{"compound": "Sc₄RuCu₂Zn", "space_group": "R-3m", "method": "r²SCAN", "reflectance (450 nm) [%]": 47, "reflectance (550 nm) [%]": 45, "reflectance (633 nm) [%]": 42, "reflectance (650 nm) [%]": 42}
{"compound": "Zr₆NiTe₂", "space_group": "P-62m", "method": "r²SCAN", "reflectance (450 nm) [%]": 47, "reflectance (550 nm) [%]": 54, "reflectance (633 nm) [%]": 53, "reflectance (650 nm) [%]": 53}
{"compound": "Mg₃Ir₂Ga₉", "space_group": "Immm", "method": "r²SCAN", "reflectance (450 nm) [%]": 58, "reflectance (550 nm) [%]": 58, "reflectance (633 nm) [%]": 60, "reflectance (650 nm) [%]": 60}
{"compound": "Sc₅BeAl₄", "space_group": "P4/mmm", "method": "r²SCAN", "reflectance (450 nm) [%]": 54, "reflectance (550 nm) [%]": 57, "reflectance (633 nm) [%]": 57, "reflectance (650 nm) [%]": 56}
{"compound": "SrZnSb2", "space_group": "Pnma", "method": "r2SCAN+rVV10", "reflectance (450 nm) [%]": 49, "reflectance (550 nm) [%]": 35, "reflectance (633 nm) [%]": 40, "reflectance (650 nm) [%]": 41}
{"compound": "Pd₃Au₂Sb₂", "space_group": "C2/m", "method": "r²SCAN", "reflectance (450 nm) [%]": 53, "reflectance (550 nm) [%]": 54, "reflectance (633 nm) [%]": 58, "reflectance (650 nm) [%]": 59}
{"compound": "YScMg₂Pd₄", "space_group": "R-3m", "method": "r²SCAN", "reflectance (450 nm) [%]": 36, "reflectance (550 nm) [%]": 50, "reflectance (633 nm) [%]": 49, "reflectance (650 nm) [%]": 54}
{"compound": "V₅Ni₄P₄", "space_group": "I4/m", "method": "r²SCAN", "reflectance (450 nm) [%]": 49, "reflectance (550 nm) [%]": 51, "reflectance (633 nm) [%]": 54, "reflectance (650 nm) [%]": 55}
{"compound": "SrAg₄In₈", "space_group": "I4/mmm", "method": "r²SCAN", "reflectance (450 nm) [%]": 76, "reflectance (550 nm) [%]": 75, "reflectance (633 nm) [%]": 76, "reflectance (650 nm) [%]": 77}
{"compound": "Sc₂BiN", "space_group": "P4/nmm", "method": "r²SCAN", "reflectance (450 nm) [%]": 43, "reflectance (550 nm) [%]": 42, "reflectance (633 nm) [%]": 41, "reflectance (650 nm) [%]": 40}
{"compound": "TiCoRhSn", "space_group": "F-43m", "method": "r²SCAN", "reflectance (450 nm) [%]": 53, "reflectance (550 nm) [%]": 57, "reflectance (633 nm) [%]": 51, "reflectance (650 nm) [%]": 51}
{"compound": "CrRh₅Pd₂", "space_group": "I4/mmm", "method": "r²SCAN", "reflectance (450 nm) [%]": 73, "reflectance (550 nm) [%]": 74, "reflectance (633 nm) [%]": 76, "reflectance (650 nm) [%]": 76}